DFT results

At the LDA level, Mn₂AsPO₈ (space group No. 38) (remark: doubtful: the average over energy may be far from the value at the Fermi level itself, and can even change the other way) shows a spin polarisation of the electronic states near the Fermi level of 99.72 %.
At the LAK level, Ti_W in WMn₂Sn (space group No. 225) (x_Ti = 25%) (remark: doubtful) shows a spin polarisation of the electronic states near the Fermi level of 10.35 %, a total magnetization of the cell of 21.83 Bohr magnetons and a maximum site-projected spin moment of 3.680 Bohr magnetons.
According to LDA, a (1 1 1)-oriented L12 PtNi₃ surface (space group No. 221) (10.6 Å thick) has a spin polarisation of the electronic states near the Fermi level of -63.89 % and a maximum site-projected spin moment of 0.691 Bohr magnetons.
At the PBEsol level, Cr substituting for Mo in HfMoN2 (space group P-6m2) (1 in 9) shows a spin polarisation of the electronic states near the Fermi level of 6.95 %.
At the WC level, the (111) surface of L12 Ni3Fe (space group Pm-3m) (4.0 Å film) (remark: doubtful) shows a spin polarisation of the electronic states near the Fermi level of -73.99 %.
According to PBEsol, Fe_Ni (site 3 of 3) in NiCu (space group No. 187) (x_Fe = 20%) has a spin polarisation of the electronic states near the Fermi level of -39.18 % and a maximum site-projected spin moment of 2.291 Bohr magnetons.
According to PBEsol, a (1 1 0)-oriented CrFeCoZn surface (space group No. 216) (6.1 Å thick) has a spin polarisation of the electronic states near the Fermi level of 5.22 %.
According to LDA, WMo₃Co₄ (space group No. 187) has a spin polarisation of the electronic states near the Fermi level of -6.96 %.
According to r2SCAN, HfCo₂ (space group No. 227) (remark: doubtful) has a spin polarisation of the electronic states near the Fermi level of -23.68 % and a maximum site-projected spin moment of 1.266 Bohr magnetons.
According to PBE, a (1 1 0)-oriented fct CoPt surface (7.5 Å thick) (remark: doubtful) has a spin polarisation of the electronic states near the Fermi level of -65.72 %.
According to r²SCAN+rVV10, an atomically thin sheet of β-H₂CoO₂ (2L) has a spin polarisation of the electronic states near the Fermi level of -100 % and a maximum site-projected spin moment of 2.708 Bohr magnetons.
According to PBE, an atomically thin sheet of VSnS₄ has a spin polarisation of the electronic states near the Fermi level of 57.43 % and a maximum site-projected spin moment of 0.789 Bohr magnetons.
When BiFeO3 (R3c) is measured, the ordered moment is 3.7 μB (perovskite, for Fe, neutron diffraction). At the PBE level, rhombohedral bismuth ferrite (space group No. 161) (remark: not the ground state) shows a spin polarisation of the electronic states near the Fermi level of -50.02 % and a maximum site-projected spin moment of 3.357 Bohr magnetons.
At the PBE level, Cu_Ni in nickel oxide (space group No. 225) (x_Cu = 25%) (remark: not the ground state) shows a spin polarisation of the electronic states near the Fermi level of -11.31 %.
At the PBEsol level, Pt_Co (next to 2 Co, 4 Fe and 6 Ni) in Fe₂Co₃Ni₃ (space group No. 47) (x_Pt = 8.33%) shows a spin polarisation of the electronic states near the Fermi level of -43.46 %, a total magnetization of the cell of 46.64 Bohr magnetons and a maximum site-projected spin moment of 2.717 Bohr magnetons.
According to PBEsol, a (0 1 0)-oriented CoFe surface (space group No. 65) (8.0 Å thick) has a spin polarisation of the electronic states near the Fermi level of -65.85 % and a maximum site-projected spin moment of 2.851 Bohr magnetons.
At the LDA level, an atomically thin sheet of TiCrTe₄ (space group No. 12) (1L) (remark: doubtful) shows a spin polarisation of the electronic states near the Fermi level of 32.74 %.
According to PBE, a (1 1 0)-oriented NiAg surface (space group No. 221) (12.7 Å thick) (remark: doubtful) has a spin polarisation of the electronic states near the Fermi level of -73.77 %.
According to LDA (VWN), the (110) surface of L10 FePt (space group P4/mmm) (9.5 Å film) (remark: doubtful) has a spin polarisation of the electronic states near the Fermi level of -45.74 %.
At the PBEsol level, Mn₃CoPt₂Ni₂ (space group No. 12) shows a spin polarisation of the electronic states near the Fermi level of -3.20 % and a maximum site-projected spin moment of 3.181 Bohr magnetons.
At the r2SCAN level, a (11-20)-oriented EuZn₂PAs surface (space group No. 156) (6.1 Å thick) shows a spin polarisation of the electronic states near the Fermi level of 97.66 % and a maximum site-projected spin moment of 6.575 Bohr magnetons.
At the r2SCAN level, neutral Co_Al in cobalt aluminide (space group No. 198) (periodic cell with 32 atoms) shows a spin polarisation of the electronic states near the Fermi level of -29.73 %, a total magnetization of the cell of 12.21 Bohr magnetons and a maximum site-projected spin moment of 1.903 Bohr magnetons.
At the PBE level, a (1 1 0)-oriented full-Heusler VCo₂Si surface (8.0 Å thick) (remark: doubtful) shows a spin polarisation of the electronic states near the Fermi level of 43.79 %.
At the LDA level, the (110) surface of Heusler Co2MnSi (space group Fm-3m) (3.9 Å film) (remark: doubtful) shows a spin polarisation of the electronic states near the Fermi level of 20.05 %.